MgZnO2(Pmc21):Mo_Mg 6.25%, 1.3×10²¹ cm⁻³, ordered alloy, periodic array of neutral dopants, at the undoped r2SCAN lattice, site symmetry 1, no spin-orbit coupling by TASK on r²SCAN geometries (remark: not checked against measurements; another form is close in energy, and other methods may prefer it; its carriers are neither clearly free nor bound) => theoretical mean position of the second-lowest majority-spin-channel impurity band within the gap with respect to the valence-band top 2.78 eV, theoretical lower edge of the second-lowest majority-spin in-gap impurity band relative to the valence band maximum 2.78 eV, theoretical maximum energy of the second-lowest majority-spin in-gap impurity band above the VBM 2.78 eV, electron occupancy of the next-to-lowest majority-spin impurity band in the gap 100 %, Mo weight of the second-lowest majority-spin in-gap impurity band 77 %, projection of the second-lowest majority-spin in-gap impurity band onto the atoms adjacent to Mo 16 %
InAlP2 (space group P-4m2) in which C replaces 3.12% of the In atoms (3.4×10²⁰ cm⁻³), ordered alloy, charge-neutral dopants repeated periodically, cell at the pristine-host r2SCAN lattice, dopant site symmetry m (Cs), spin-orbit omitted by TASK on r²SCAN geometries (remark: not checked against measurements; another form is close in energy, and other methods may prefer it) => theoretical mean position of the second-lowest majority-spin-channel impurity band within the gap with respect to the valence-band top 2.18 eV, theoretical lower edge of the second-lowest majority-spin in-gap impurity band relative to the valence band maximum 1.93 eV, theoretical maximum energy of the second-lowest majority-spin in-gap impurity band above the VBM 2.35 eV, electron occupancy of the next-to-lowest majority-spin impurity band in the gap 0.0 %, C weight of the second-lowest majority-spin in-gap impurity band 15 %, projection of the second-lowest majority-spin in-gap impurity band onto the atoms adjacent to C 32 %
heavily indium-doped 3C-SiC (F-43m, doping concentration 1.8×10²¹ cm⁻³, 3.7% C-site substitution), periodic dopants in charge state q = 0, undoped lattice parameters from r2SCAN, w/o SOC by HSE06 on r²SCAN geometries (remark: not checked against measurements; dopant states pin the Fermi level, so the carrier count is an estimate) => theoretical mean position of the second-lowest majority-spin-channel impurity band within the gap with respect to the valence-band top 1.90 eV, theoretical lower edge of the second-lowest majority-spin in-gap impurity band relative to the valence band maximum 1.50 eV, theoretical maximum energy of the second-lowest majority-spin in-gap impurity band above the VBM 2.20 eV, electron occupancy of the next-to-lowest majority-spin impurity band in the gap 100 %
diamond (Fd-3m) with In on 1.56% of the C sites (2.8×10²¹ cm⁻³), periodic array of neutral dopants, at the undoped r2SCAN lattice, no spin-orbit coupling by HSE06 on r²SCAN geometries (remark: not checked against measurements; the valence band edge is ill-defined) => theoretical mean position of the second-lowest majority-spin-channel impurity band within the gap with respect to the valence-band top 0.66 eV, theoretical lower edge of the second-lowest majority-spin in-gap impurity band relative to the valence band maximum 0.49 eV, theoretical maximum energy of the second-lowest majority-spin in-gap impurity band above the VBM 1.00 eV, electron occupancy of the next-to-lowest majority-spin impurity band in the gap 100 %, In weight of the second-lowest majority-spin in-gap impurity band 24 %, projection of the second-lowest majority-spin in-gap impurity band onto the atoms adjacent to In 34 %